Simulation summary

At the r2SCAN+U level, Rb2KUCl6 in C2/m shows a calculated band gap of 2.4 eV. According to r2SCAN+rVV10, C6H4BF3O2 in P2_1/c has a calculated band gap of 4.3 eV.